DFT (r2SCAN) gives tetragonal CsW<sub>2</sub>O<sub>6</sub> [I4<sub>1</sub>/amd, #141] a ⟨μ<sub>spin</sub>(W)⟩ including induced moments of 0.50 μ_B. r2SCAN + spin-orbit coupling gives monoclinic K<sub>2</sub>VOF<sub>5</sub> [Cm, #8] a VB spin splitting of 3 meV and a conduction-band spin splitting of 1 meV.